At the r2SCAN+rVV10 level, the reaction Ti* + 2 Al(CH3)3(g) → [2 Al in Ti's place, with 2 CH3 adsorbed]* + Ti(CH3)4(g) at a top Ti atom (originally bonded to 5 O) on bare rutile TiO2(110) (1.15 nm² cell) (remark: not checked against measurements; a state may be metastable; sensitive to the slab's thickness; the new atom lies far from the old one's site) shows a calculated reaction energy of the conversion reaction of -1.82 eV.

At the CCSD(T)//ωB97X-D3(BJ) level, C2F3⁺ formation from gas-phase C2F4 (e⁻ + C2F4 → C2F3⁺ + F + 2e⁻) (parent molecule: tetrafluoroethylene) (remark: a ground state's spin is unsure) shows an Eth (thermochemical, 0 K) of 15.52 eV.

According to r2SCAN+rVV10, the etch step (*C)3SiF + HF(g) + H2O(g) → (*C)2SiF2 + *CH + H2O(g) (HF breaking the Si-C back bond, with H2O as the proton's relay) on 4H-SiC(0001) slab whose top-layer Si atoms are each capped with a single H (cell area 0.98 nm²) (remark: on the hexagonally stacked one of this polytype's two terraces) has a new Si-F bond length in the product of 1.60 Å and a new C-H bond length in the product of 1.08 Å.

At the LAK on r2SCAN geometries level, a Ga atom (neighbours O at 1.87, 1.87, 1.88 and 1.91 Å; nearest metal Ga at 2.91 Å; 5.19 Å from the defect) at interstitial H (charge 0; as a hydroxyl; nearest metals Ga at 2.2 Å, Ga at 2.6 Å, Ga at 2.7 Å, Ga at 2.7 Å and Ga at 2.7 Å) in non-crystalline Ga2O3 (remark: a learned potential made the glass; this form is never the stable one in HSE06) shows a s-channel spin population in the atom's projector augmented-wave sphere of 0.002 electrons, a p-electron spin moment of the atom within its PAW sphere of 0.001 electrons and a d-orbital spin population in the atom's PAW sphere of 0.001 electrons.

According to harmonic transition-state theory on optB88-vdW//rev-vdW-DF2, the reaction of adsorbed HfCl2 with adsorbed H to form adsorbed HfCl and HCl on the Si-terminated (210) surface of HfSi (lattice constants b < c < a) (remark: the same calculation in rev-vdW-DF2 missed its lab check on barriers; freeing the products takes more than this barrier; the saddle is mainly another motion than the bond's breaking; a reactant or product has no intact minimum) has a log10(kf/s⁻¹) at 200 °C, per site at unit coverages of -14.9, a log10(kf/s⁻¹) at 300 °C, per site at unit coverages of -9.7 and a log10(kf/s⁻¹) at 400 °C, per site at unit coverages of -6.1.

At the DD-PBE0 level, a-In-Ga-Zn-O (In:Ga:Zn = 1:3:6) containing an O_i defect (at a site where it rests at charge 0 as a peroxide ion, with O bonded to Ga at 1.94 Å, Ga at 1.97 Å, Zn at 2.35 Å, and O bonded to Zn at 2.06 Å, Zn at 2.32 Å, Zn at 2.49 Å, Fermi level at the conduction band minimum, against ½O2) (remark: a learned potential made the glass; not checked against measurements, and a related check on crystals missed; one site in one model) shows an E_f (q = 0) of 1.19 eV and an E_f (q = -2) of -2.55 eV.

At the r2SCAN+rVV10//rev-vdW-DF2 level, adsorbed MoO2Cl2 on Mo(110) with preadsorbed C2H5 at 3.6 per nm² (supercell area of 1.12 nm²) (remark: the same calculation in rev-vdW-DF2 missed its lab check on clean surfaces; it may split as it lands) shows a binding energy to the surface (negative if bound) of -5.05 eV and a change in adsorbate binding energy from the clean surface (positive = weakened, negative = strengthened) of 0.52 eV.

According to transition-state theory on ωB97M-V//r2SCAN+rVV10 with a CCSD(T) cluster correction, the etch step (*O)2Si(OH)2 + HF(g) + HF(g) → (*O)2SiF(OH) + HF(g) + H2O(g) (HF replacing OH, with a second HF as the proton's relay) on α-quartz SiO2(0001) with 9.7 geminal silanols per nm² (1.44 nm² cell) (remark: r2SCAN+rVV10 missed its lab check on barriers; the products lie above the transition state) has a log10(k/s⁻¹) from the adsorbed state at 25 °C of -2.5, a log10(k/s⁻¹) from the adsorbed state at 250 °C of 3.5 and a log10(k/s⁻¹) from the adsorbed state at 600 °C of 6.6.